{"compound": "cubic Cr2Al3", "space_group": "P4_132", "system": "(110)-oriented surface, film thickness 9.1 Å", "method": "r2SCAN+rVV10", "surface formation energy [J/m^2]": 2.57}
{"compound": "tetragonal TiW2", "space_group": "I4/mmm", "system": "(001)-oriented surface, film thickness 14.2 Å", "method": "PET-OMAD-S (machine-learned potential)", "surface formation energy [J/m^2]": 4.45}
{"compound": "tetragonal ordered W0.8Mo0.2", "space_group": "I4/m", "system": "(100)-oriented surface, film thickness 7.0 Å", "method": "PET-OMAD-S (machine-learned potential)", "surface formation energy [J/m^2]": 3.81}
{"compound": "UIr2Ge2", "space_group": "P4/nmm", "system": "(100) surface, 6.2 Å film", "method": "PET-OMat-S (machine-learned potential)", "remark": "not the ground state", "surface formation energy [J/m^2]": 1.35}